DFT results

CrKS2 (R3m), neutral K_i defect, 28-atom cell, from the pure elements; r²SCAN+rVV10; ΔE_f: 2.42 eV
GeSi5 (C222), neutral H interstitial, 48-atom cell, Si-rich; r2SCAN; ΔE_f: 1.66 eV
Rh2BaF12 (P-1), neutral v_Rh defect, 30-atom cell, from the pure elements; rVV10; ΔE_f: 10.19 eV
AlCo2Ge (Fm-3m), neutral Ge_Al defect, 32-atom cell, from the pure elements; HSE06 (remark: doubtful: it includes the strain energy of another functional's geometry); ΔE_f: 1.31 eV
Al3Ru6NbTi2 (C2/m), neutral v_Ru defect (next to 4 Al, 2 Nb and 2 Ti), 24-atom cell, from the pure elements; PET-MAD-S 1.6 (machine-learned potential); ΔE_f: 2.43 eV
GaInTi2 (P4/mmm), neutral v_Ti defect, 32-atom cell, from the pure elements; BEEF-vdW (remark: doubtful: it includes the strain energy of another functional's geometry); ΔE_f: 1.43 eV
ZrTiN2 (I41/amd), neutral Zr-on-Ti antisite, 32-atom cell, from the pure elements; PBEsol; ΔE_f: -0.08 eV
Pd2CuIn (I4/mmm), neutral Cu-on-In antisite, 32-atom cell, from the pure elements; r²SCAN+SOC (remark: doubtful: it includes the strain energy of another functional's geometry); ΔE_f: 1.24 eV
Mo3W4Ta (Pmmm), neutral Mo_Ta defect, 32-atom cell, from the pure elements; r2SCAN; ΔE_f: 0.29 eV
Al2CuIr2CrZr2 (P-4m2), neutral Cu_Ir defect (site 1 of 2), 32-atom cell, from the pure elements; PET-OMat-S (machine-learned potential); ΔE_f: 1.98 eV
Al4InP4Sb (R3m), neutral v_P defect (site 1 of 4), 40-atom cell, from the pure elements; r2SCAN; ΔE_f: 2.76 eV
PtAg3F7 (Cm), neutral v_Ag defect (3-fold site), 33-atom cell, from the pure elements; r2SCAN (remark: doubtful: it includes the strain energy of another functional's geometry); ΔE_f: 1.36 eV
GaBAs2 (P3m1), neutral B_Ga defect (site 1 of 3), 48-atom cell, from the pure elements; SCAN (remark: doubtful: it includes the strain energy of another functional's geometry); ΔE_f: 0.50 eV
IrMn3 (Pm-3m), neutral C_i defect, 32-atom cell, Mn-rich; r2SCAN; ΔE_f: 0.02 eV
ZnMgO2 (Pmc2_1), neutral v_Mg defect, 32-atom cell, from the pure elements; LDA (remark: doubtful: it includes the strain energy of another functional's geometry); ΔE_f: 9.05 eV
CsRb3Cd2Sn2 (Pm), neutral Rb vacancy (site 1 of 3), 32-atom cell, from the pure elements; r2SCAN; ΔE_f: 1.21 eV
WSi2C3 (P3m1), neutral v_C defect (next to 4 Si), 24-atom cell, from the pure elements; LDA (remark: doubtful: it includes the strain energy of another functional's geometry); ΔE_f: 1.97 eV
AgCoBa2N (P4/mmm), neutral v_Ag defect, 30-atom cell, from the pure elements; MACE-MPA-0 (machine-learned potential); ΔE_f: 0.35 eV
RhCu (I41/amd), neutral Cu-on-Rh antisite, 32-atom cell, Cu-rich; PBEsol; ΔE_f: 0.14 eV
PdCr2Te6, neutral v_Te defect in a sheet, 36-atom cell, from the pure elements; PET-OMat-S (machine-learned potential); ΔE_f: 1.22 eV
Ga5As4Sb (I-4m2), neutral Cu interstitial, 30-atom cell, from the pure elements; r2SCAN; ΔE_f: 2.08 eV
Sr2Zn4Ga3Ge (C222), neutral Ga-on-Zn antisite (site 1 of 3), 30-atom cell, from the pure elements; PBEsol; ΔE_f: -0.35 eV
Ca6NiAs2 (P-62m), neutral Ni-on-As antisite, 27-atom cell, from the pure elements; r²SCAN+rVV10; ΔE_f: 3.81 eV
Al2Sc3YN6 (C2/m), neutral v_Sc defect (site 1 of 2), 36-atom cell, from the pure elements; SevenNet-l3i5 (machine-learned potential); ΔE_f: 8.45 eV
Mo4Ti3HfC8 (P2/m), neutral v_C defect (site 1 of 3), 32-atom cell, from the pure elements; MACE-MPA-0 (machine-learned potential); ΔE_f: -0.72 eV
RhZnScO4 (Imma), neutral v_Zn defect, 28-atom cell, from the pure elements; r²SCAN+rVV10; ΔE_f: 4.55 eV
Mo4TaS10 (Cm), neutral v_S defect (site 6 of 10), 30-atom cell, from the pure elements; PET-OMat-S (machine-learned potential) (remark: doubtful: it includes the strain energy of another functional's geometry); ΔE_f: 2.87 eV
In3Al3N4P2 (P1), neutral Al vacancy (site 2 of 3), 24-atom cell, from the pure elements; MACE-MPA-0 (machine-learned potential); ΔE_f: 3.24 eV
CdPb6Te7 (I4/mmm), neutral v_Pb defect (site 3 of 3), 28-atom cell, from the pure elements; PBEsol; ΔE_f: 2.32 eV
BeO (Pm-3n), neutral v_O defect, 48-atom cell, O-rich; HSE06; ΔE_f: 7.17 eV
La4SSe5 (Immm), neutral La vacancy (next to 6 Se), 30-atom cell, from the pure elements; PBEsol; ΔE_f: 8.10 eV
AuLa2Ge (P2_1/m), neutral Ar_i defect, 32-atom cell, from the pure elements; PBEsol; ΔE_f: 3.11 eV